First-principles data

DFT-r2SCAN run on Y3AsSe2 (P-3m1) finished: interband part of Im ε(ω) at a photon energy of 0.5 eV = 1.9, interband part of Im ε(ω) at a photon energy of 0.75 eV = 0.77, interband part of Im ε(ω) at a photon energy of 1 eV = 0.55, interband part of Im ε(ω) at a photon energy of 1.25 eV = 0.60, interband part of Im ε(ω) at a photon energy of 1.5 eV = 0.68, interband part of Im ε(ω) at a photon energy of 2 eV = 0.87
DFT-r2SCAN run on RuRh3Zn2 (P4/mmm) finished: interband part of Im ε(ω) at a photon energy of 3 eV = 15, interband part of Im ε(ω) at a photon energy of 5 eV = 5.6
DFT-r2SCAN run on HfTi4Mn5 (P4/mmm) finished: interband part of Im ε(ω) at a photon energy of 0.5 eV = 78, interband part of Im ε(ω) at a photon energy of 0.75 eV = 59, interband part of Im ε(ω) at a photon energy of 1 eV = 35, interband part of Im ε(ω) at a photon energy of 1.25 eV = 21, interband part of Im ε(ω) at a photon energy of 1.5 eV = 15, interband part of Im ε(ω) at a photon energy of 2 eV = 12
DFT-r2SCAN run on SrAg5In2 (Immm) finished: interband part of Im ε(ω) at a photon energy of 0.5 eV = 78, interband part of Im ε(ω) at a photon energy of 0.75 eV = 37, interband part of Im ε(ω) at a photon energy of 1 eV = 35, interband part of Im ε(ω) at a photon energy of 1.25 eV = 30, interband part of Im ε(ω) at a photon energy of 1.5 eV = 23, interband part of Im ε(ω) at a photon energy of 2 eV = 11